Calculated properties

Formula & Symmetry & Case & Method & Remark & Result \\
\hline
HgN3 & P21/c & at 1.5 GPa & rev-vdW-DF2 & - & computed bandgap 1.90 eV \\
BiMoN3 & Ama2 & - & HSE06 hybrid DFT & - & unit-cell edge length a 3.762 Å; b lattice parameter 14.39 Å; length of lattice vector c 5.700 Å; crystal density 7.465 g/cm³; mean nearest-neighbour distance 1.932 Å; smallest first-neighbour distance of nitrogen 1.771 Å \\
tetragonal Ni2AuZn & P4/mmm & P = 7.5 GPa & r2SCAN meta-GGA & - & DOS within ~0.2 eV of EF 0.734 states/eV per atom; mean Fermi velocity ⟨vF⟩ 3.220 10⁵ m/s; spin polarization near EF -68.63 %; largest atomic spin magnetic moment 0.369 μB \\
Sr6ZnAl & Cmmm & - & HSE06 hybrid DFT & - & DOS within ~0.2 eV of EF 0.547 states/eV per atom \\
monoclinic Mn2Au4Cu3 & C2/m & - & PET-OMat-S (machine-learned potential) & without LO-TO splitting & top zone-centre optical mode 204 cm-1 \\
tetragonal TaV7 & I4/mmm & - & HSE12s+SOC & - & computed bandgap 0.00 eV \\
triclinic Ag3AuCd2O8 & P-1 & (010)-plane biaxial strain: -3.6%, cell clamped out of plane & HSE06 hybrid DFT & - & computed bandgap 2.16 eV \\
rhombohedral LiSnAs & R-3m & - & rev-vdW-DF2 & - & ΔEf -0.39 eV atom⁻¹ \\